Computed values

Compound; Space group; Theory; ρ(300 K) [μΩ-cm]
Fe₂Co; Cmmm, #65; DFT (PBEsol); 3.2
HfZr₃C₄; Pm3̄m, #221; PBEsol with spin–orbit coupling; 16.0